DFT results

| compound | space group | case | functional | remark | result |
|---|---|---|---|---|---|
| ScAg<sub>3</sub> | P4/nmm | - | MS-B86bl | doubtful: it includes the strain energy of another functional's geometry | energy of formation -0.1 eV/atom |
| CdZrO<sub>3</sub> (cadmium zirconate) | Pnma | at 20 GPa | r2SCAN | - | volume 12 Å³/atom |